1. C3H10N2O5 in Pna21: r²SCAN+rVV10 electron effective mass m* 4.60 m_e
2. RbCOF3 in P21/c: DFT-r2SCAN electron effective mass m* 0.58 m_e
3. Ga1 K1 Po2 in I4/mcm: r²SCAN+rVV10 electron effective mass m* 0.24 m_e
4. Ba1 Co2 N4 Sr4 in P4/ncc: DFT-r2SCAN electron effective mass m* 1.80 m_e
5. Ba1 La2 Mn1 S5 in I4/mcm: DFT-r2SCAN electron effective mass m* 0.61 m_e
6. Cu2 Se1 Sn1 Te3 Zn1 in Cm: HSE06+SOC electron effective mass m* 0.23 m_e
7. Br1 Er1 O4 W1 in P-1: DFT-r2SCAN electron effective mass m* 1.70 m_e
8. K2BaPbBi2 in Pmc21: r²SCAN+rVV10 electron effective mass m* 0.47 m_e
9. C3H3O3N2Br in P21/m: r²SCAN+rVV10 electron effective mass m* 6.00 m_e
10. Hg1 Te2 Zn1 in R3m: r²SCAN+rVV10 electron effective mass m* 0.05 m_e
11. Cl8 Cu2 Rb1 Th1 in P-1: r²SCAN+rVV10 electron effective mass m* 20.00 m_e
12. wurtzite BAs: DFT-r2SCAN electron effective mass m* 0.31 m_e
13. Ca3 Se4 Sn1 in Cmmm: r²SCAN+rVV10 electron effective mass m* 0.45 m_e
14. Na1 Rb1 S1 in P4/nmm: r²SCAN+rVV10 electron effective mass m* 0.31 m_e
15. Ge1 K1 Li1 O3 in Cmcm: DFT-r2SCAN electron effective mass m* 0.50 m_e
16. Cs2 Li1 Mn1 S4 in Fddd: r²SCAN+rVV10 electron effective mass m* 4.80 m_e
17. Cs3GeS3 in C2/m: r²SCAN+rVV10 electron effective mass m* 0.76 m_e
18. Br2 H1 K1 Mg1 in P4/mmm: DFT-r2SCAN electron effective mass m* 0.34 m_e
19. In2 Sn1 Te1 in I-42d: r²SCAN+rVV10 electron effective mass m* 0.02 m_e
20. Cs2 O4 Pa1 Rb1 in P2/m: DFT-r2SCAN electron effective mass m* 0.64 m_e
21. C13H12N4O4 in P21: r²SCAN+rVV10 electron effective mass m* 10.00 m_e
22. Rb3SmV2O8 in P-3m1: DFT-r2SCAN electron effective mass m* 1.50 m_e
23. V2O3F3 in P1: r²SCAN+U electron effective mass m* 3.00 m_e
24. As4 Ba4 Cr1 in P42/nmc: r²SCAN+rVV10 electron effective mass m* 1.40 m_e